BaPdS2 (Cmcm)
functional: DFT (r2SCAN)
average volume per atom: 25.9 Å3/atom

zirconium thallium carbide MAX phase(10-12)
functional: DFT (r2SCAN)
surface formation energy: 1.87 J/m2

monoclinic Ti5VC6(131) (No. 12)
functional: DFT (r2SCAN)
workfunction: 4.29 eV

hexagonal calcium hydroxychloride (No. 186)
functional: diffusion Monte Carlo on cohesion (with LDA's fixed nodes, against r2SCAN+rVV10)
ΔE_coh (DMC − DFT): -0.13 eV atom⁻¹